[detailed balance with unit sticking on rev-vdW-DF2] SiH3N(CH3)2 adsorbed on Si-terminated MnP-type RhSi(011) (axes b < a < c) (remark: this method missed its lab check on binding energies; some starts fell apart, so it may be short-lived): log10 of the desorption rate constant in s⁻¹ (200 °C) = 0.5, log10 of the desorption rate constant in s⁻¹ (300 °C) = 3.6, log10 of the desorption rate constant in s⁻¹ (400 °C) = 5.8
[optB88-vdW//r²SCAN+rVV10] a-Si3N4 with an areal density of 4.3 per nm² for NH2 and 4.3 per nm² for NH, MoCl5 adsorbed on a full inhibitor layer of 1,2-ethanedithiol (bound by ethanedithiol + NH2* → C2H5S2* + NH3; 3.4 per nm²), 1.16 nm² cell (remark: not checked against measurements; one patch of a glass that a learned potential made; the reference layer relaxed to a lower form; the slab has a lower form): molecular adsorption energy (negative if bound) = -1.18 eV
[PBEsol on r²SCAN geometries] TiN (titanium nitride) [Fm-3m, #225], vacancy-mediated migration of gold, on N's site, paired with a vacancy of N (remark: the same calculation in r2SCAN missed its lab check): activation energy of diffusion at a fixed vacancy concentration = 3.44 eV
[ωB97X-D3(BJ)] gaseous GeBr2⁺, doublet, cation of: dibromogermylene: harmonic wavenumber (mode 1 of 3 in ascending order) = 94 cm-1, harmonic wavenumber (mode 2 of 3 in ascending order) = 303 cm-1, harmonic wavenumber (mode 3 of 3 in ascending order) = 378 cm-1
[rev-vdW-DF2] EtCp–SiCl2 bond scission in adsorbed cyclo[C(CH2CH3)(SiCl2)CHCHCHCH] on Ni/Si-terminated NiSi(111) (both fragments adsorbed) (remark: a lower path, on which other bonds change too, may exist; a much lower path may exist): C-Si distance in the transition state (breaking bond) = 2.35 Å, magnitude of the transition state's imaginary frequency (rigid slab) = 65 cm-1, net Bader charge on the adsorbate in the transition state = -0.53 e, zero-point correction to the forward barrier = -0.03 eV
[LAK on r²SCAN geometries] amorphous InGaZnO4 of low density (5.53 g/cm³), Zn atom (bonded to 4 O; 3.42 Å from the defect) at an O vacancy (charge 0; the missing O was bonded to 2 In and 1 Zn; nearest metals In at 1.6 Å, In at 1.9 Å, Zn at 3.4 Å, Zn at 3.4 Å and Zn at 3.5 Å) (remark: such values missed their lab check; a learned potential made the glass): quadrupole coupling C_Q of ⁶⁷Zn = 30.0 MHz
[PBEsol ΔSCF on r²SCAN geometries] 4H-SiC [P63mc], interstitial C next to interstitial H, 4H polytype, charge -1, on the C site with 4 Si at 1.88 to 1.90 Å, atom: Si with 5 C at 1.84 to 1.94 Å, 1.8 Å from the defect (remark: such values missed their lab check; the frozen core may make Si's shifts 10 to 20% too large): core-level Si 2p binding-energy shift (relative to the same site in the perfect crystal) = -0.63 eV, core-level Si 2p binding-energy shift (relative to the mean over Si's sites in the perfect crystal) = -0.65 eV
[rev-vdW-DF2] the reaction CH3CHC* → CH2CHC* + H* on Al-terminated γ-TiAl(110) (remark: not checked against measurements): reaction energy (each species adsorbed separately) = -0.02 eV
[LAK on r²SCAN geometries] amorphous ternary oxide containing indium and zinc in a mole ratio of 1 to 3, Zn atom (bonded to 4 O; 3.64 Å from the defect) at an O vacancy (charge 0; the missing O was bonded to 1 In and 3 Zn; nearest metals Zn at 1.4 Å, Zn at 1.8 Å, In at 2.0 Å, Zn at 2.5 Å and Zn at 3.1 Å) (remark: such values missed their lab check; a learned potential made the glass; the structure isn't a minimum in HSE06): quadrupole coupling C_Q of ⁶⁷Zn = 24.6 MHz
[DFT-PBEsol] perovskite polymorph of CaTiO3, (001) film at -1% biaxial strain, space group Pm, pseudocubic axes a ≤ b (remark: the same calculation in r2SCAN+rVV10 missed its lab check; functionals disagree on whether it's polar; the cell is polar, so this may be a frozen ferroelectric's response; r2SCAN+rVV10 missed a lab check of how strain shifts anatase's soft mode): soft-mode frequency along a = 132 cm-1, soft-mode frequency along b = 113 cm-1, soft-mode frequency along c = 115 cm-1, soft-mode share of the ionic permittivity along a = 0.72, soft-mode share of the ionic permittivity along b = 0.35, soft-mode share of the ionic permittivity along c = 0.72
[HSE06 on r²SCAN geometries] amorphous multicomponent oxide with In, Ga and Zn cations in a mole ratio of 4:2:3, O atom (bonded to 2 In and 1 Ga; to 1 In, 1 Ga and 1 Zn without the defect; 3.36 Å from the defect) at interstitial H (charge +1; as a hydroxyl; nearest metals Zn at 2.5 Å, In at 2.6 Å, Ga at 2.6 Å, In at 3.3 Å and Ga at 3.4 Å) (remark: such values missed their lab check; a learned potential made the glass; includes a lasting rearrangement of the glass): quadrupole coupling C_Q of ¹⁷O = 5.81 MHz
[ωB97X-D3(BJ)] gaseous Zr(vinyl)(OMe)3, name: trimethoxo(vinyl)zirconium: Hirshfeld charge on the Zr atom = 0.82 e, Hirshfeld charge on the vinyl ligand = -0.22 e, Hirshfeld charge on each methoxo ligand = -0.20 e